Simulation summary

monoclinic Ba2CN2Cl2 [C2/m, No. 12] by optB86b-vdW+U+SOC (remark: doubtful) => harmonic average of the effective mass of holes over crystal directions 4.790 mₑ
monoclinic GaAl2P3 [Cc, No. 9], uniaxially strained by +1% along [100] by DFT-PBEsol => harmonic average of the effective mass of holes over crystal directions 0.310 mₑ, E_strain 0.778 meV/atom, uniaxial tensile stress (negative in compression) 1.269 GPa
trigonal PbMn2Cl6 [P-31m, No. 162], uniaxially strained by -2% along [0001] by DFT-PBEsol (remark: doubtful) => harmonic average of the effective mass of holes over crystal directions 1.189 mₑ
triclinic Li2ZnBr2I2 [P1, No. 1], uniaxially strained by -1% along [010] by DFT (r2SCAN) => harmonic average of the effective mass of holes over crystal directions 1.194 mₑ, E_strain 0.102 meV/atom, uniaxial tensile stress (negative in compression) -0.106 GPa
monoclinic AlNF [C2/m, No. 12] by TASK => harmonic average of the effective mass of holes over crystal directions 0.364 mₑ
monoclinic BiNbO4 [P2/c, No. 13] by vdW-DF2 => harmonic average of the effective mass of holes over crystal directions 0.882 mₑ
tetragonal CsNaMnCl4Br2 [I-4m2, No. 119] by DFT-PBEsol (remark: doubtful) => harmonic average of the effective mass of holes over crystal directions 1.201 mₑ
monoclinic C6H6Se4 [P21, No. 4], pressurized to 1 GPa by r²SCAN+D3(BJ) => harmonic average of the effective mass of holes over crystal directions 1.615 mₑ
cubic Cs3LuF6 [Fm-3m, No. 225] by DFT-PBEsol (remark: doubtful) => harmonic average of the effective mass of holes over crystal directions 3.570 mₑ
SO2 [Aea2], +2% uniaxial strain along [010], other dimensions held by r²SCAN+D3(BJ) => harmonic average of the effective mass of holes over crystal directions 1.920 mₑ, E_strain -0.051 meV/atom, uniaxial tensile stress (negative in compression) 0.416 GPa
cubic LiTaRhTl [F-43m, No. 216] by DFT-PBEsol => harmonic average of the effective mass of holes over crystal directions 0.402 mₑ, GH 60.72 GPa, Young's modulus (Voigt–Reuss–Hill average) 161.5 GPa, elastic stiffness c11 204.4 GPa, elastic stiffness c12 134.6 GPa
WZ AlAs, uniaxially strained by +2% along [0001] by DFT-PBEsol => harmonic average of the effective mass of holes over crystal directions 0.268 mₑ, E_strain 3.673 meV/atom, uniaxial tensile stress (negative in compression) 2.605 GPa